## Ca$_{2}$ZnNi$_{2}$ intermetallic (Immm, #71)
hybrid DFT (HSE06) results
DOS within ~0.2 eV of E$_{F}$: 0.383 states/eV per atom

## TaNb$_{5}$Fe$_{2}$ intermetallic (I4/mmm, #139)
LDA (VWN) results
DOS within ~0.2 eV of E$_{F}$: 0.813 states/eV per atom
spin polarisation in the vicinity of the Fermi level: 10.92 %
largest on-site spin moment: 0.804 μB

## europium manganese cobalt phosphide EuMnCoP$_{2}$ (I$\bar{4}$m2, #119)
DFT (r2SCAN) results
remark: doubtful: it relaxed to a cell whose proportions differ from the given one's by over 8%
DOS within ~0.2 eV of E$_{F}$: 0.454 states/eV per atom
spin polarisation in the vicinity of the Fermi level: 47.96 %
largest on-site spin moment: 6.889 μB

## fluorite-type PtAl2 (Fm-3m), -3.6% uniaxial strain along [001]
LAK results
DOS within ~0.2 eV of E$_{F}$: 0.376 states/eV per atom
average Fermi velocity: 10.26 10⁵ m/s
strain energy per atom: 7.298 meV/atom
uniaxial stress σ (positive in tension): -3.881 GPa